{"formula": "HfPtPdCu", "sg": "I4̄m2, No. 119", "case": "+0.8% equibiaxial strain in (001)", "xc": "DFT (PBEsol)", "remark": "without LO-TO splitting", "maximum zone-center phonon frequency (no LO-TO splitting) [1/cm]": 182}